Mn2MoF7 in P21 was studied in r2SCAN+U, where its shear modulus G equals 17 GPa and its elastic modulus equals 44 GPa. VCr<sub>3</sub>Al<sub>2</sub> in P4mm was studied in r²SCAN, where its shear modulus G equals 102 GPa and its elastic modulus equals 235 GPa. Within r²SCAN, YbScAlSi<sub>2</sub> in P4<sub>2</sub>/mnm is found to have a shear modulus G of 69.9 GPa and an elastic modulus of 167 GPa. Within r²SCAN, tetragonal F7 K1 Ti2 in I4/mmm is found to have a shear modulus G of 34 GPa and an elastic modulus of 84 GPa. Sc<sub>3</sub>WO<sub>6</sub> in Ia-3 was studied in r2SCAN+U, where its shear modulus G equals 74 GPa and its elastic modulus equals 196 GPa. Within r²SCAN, Ba<sub>2</sub>RhO<sub>5</sub> in Pnma is found to have a shear modulus G of 45 GPa and an elastic modulus of 116 GPa. Within r2SCAN+rVV10, LiMgZnAlTe<sub>4</sub> in I-4 is found to have a shear modulus G of 16 GPa and an elastic modulus of 43 GPa. Nb<sub>4</sub>V<sub>12</sub>BeSiB<sub>8</sub> in P4/mcc was studied in r²SCAN, where its shear modulus G equals 174 GPa and its elastic modulus equals 417 GPa. Within r2SCAN+rVV10, Zn<sub>4</sub>Sn<sub>5</sub>Sb<sub>6</sub>Te in F-43m is found to have a shear modulus G of 27 GPa and an elastic modulus of 68 GPa. WMnB in Pnma was studied in r²SCAN, where its shear modulus G equals 203.6 GPa and its elastic modulus equals 501 GPa. Within r2SCAN+rVV10, Ba2Zn4Mn2As2Te5 in I-4m2 is found to have a shear modulus G of 21 GPa and an elastic modulus of 54 GPa. CoNiPd<sub>4</sub>Si<sub>3</sub> in Amm2 was studied in r²SCAN, where its shear modulus G equals 49 GPa and its elastic modulus equals 135 GPa. Within r2SCAN+U, FeOsO<sub>4</sub> in Pnc2 is found to have a shear modulus G of 101 GPa and an elastic modulus of 264 GPa. Within r²SCAN, CaY<sub>2</sub>O<sub>4</sub> in I-42d is found to have a shear modulus G of 50 GPa and an elastic modulus of 132 GPa. Within r²SCAN, Fe4Be21B3 in R-3m is found to have a shear modulus G of 150 GPa and an elastic modulus of 345 GPa. Within r2SCAN+U, Be<sub>4</sub>MnO<sub>5</sub> in P2<sub>1</sub> is found to have a shear modulus G of 122 GPa and an elastic modulus of 303 GPa.